DFT results

[r²SCAN] rhombohedral In₂Al₅As₆Bi (No. 160): DOS within ~0.4 eV of E_F = 0.104 states/eV per atom
[MACE-MPA-0 (machine-learned potential)] monoclinic Hf₂Al₂C₃ (No. 12): formation enthalpy = -0.49 eV atom⁻¹
[PBEsol+DMFT] Zr2MoGe2 (P4/mbm), +3% biaxial strain in the (100) plane, other dimensions held: calculated energy gap = 0.00 eV
[LAK] monoclinic ordered Ta₀.₅Nb₀.₅As (No. 7): volume = 18.1 Å³/atom
[rev-vdW-DF2] monoclinic VSn₂TaTe₇Se (No. 6), at 4 GPa: volume = 26.2 Å³/atom
[PET-MAD-S 1.6 (machine-learned potential)] Nb2V2Pt (P2/m): formation enthalpy = -0.20 eV atom⁻¹
[r²SCAN] cubic Cs₂KIrO₆ (No. 225): softest optical mode frequency at q = 0 (negative if unstable) = 67.23 1/cm
[GGA-PBEsol] rhombohedral BaReF₆ (No. 148) (remark: doubtful): CBM effective mass = 3.15 m0
[GGA-PBEsol] Be3ZnTe3S (Ima2): CBM effective mass = 0.27 m0
[r²SCAN] FeMnO3 (P21/m), at 8 GPa: unit cell dimension a = 5.179 Å, unit-cell edge length b = 2.866 Å, c-axis lattice parameter = 6.648 Å, ρ = 5.430 g cm⁻³, mean nearest-neighbour distance = 1.903 Å, shortest O–X distance (X in the first shell) = 1.862 Å [expt.: FeMnO3 (bixbyite, Ia-3) at ambient pressure: density = 5.032 g/cm³ (X-ray)]
[MACE-MPA-0 (machine-learned potential)] tetragonal Ti₂MoPt (No. 123): Hill shear modulus = 66.14 GPa, Young's modulus E in the Hill approximation = 176.4 GPa, single-crystal elastic constant C11 = 285.8 GPa, single-crystal elastic constant C12 = 135.3 GPa, single-crystal elastic constant C13 = 112.2 GPa, single-crystal elastic constant C33 = 296.3 GPa
[rSCAN] Pb6SSe4Te (P3m1): volume = 29.8 Å³/atom
[SCAN+rVV10] tetragonal ZrMnPt₂ (No. 123): DOS within ~0.2 eV of E_F = 0.531 states/eV per atom, average Fermi velocity = 3.895 10⁵ m/s, spin polarization near the Fermi level = -78.93 %, largest local spin magnetic moment μ_spin = 3.404 μ_B
[GGA-PBEsol] orthorhombic ordered HfSn₀.₅Ge₀.₅O₄ (No. 47): calculated energy gap = 1.90 eV
[GGA-PBEsol] tetragonal WCo₃Si₅ (No. 119): DOS within ~0.2 eV of E_F = 0.279 states/eV per atom, Hill shear modulus = 89.42 GPa, Young's modulus E in the Hill approximation = 234.3 GPa, single-crystal elastic constant C11 = 343.0 GPa, single-crystal elastic constant C12 = 124.7 GPa, single-crystal elastic constant C13 = 154.0 GPa
[GGA-PBEsol] orthorhombic TiNb₃Ga₄ (No. 25): Θ_D (elastic) = 402.5 K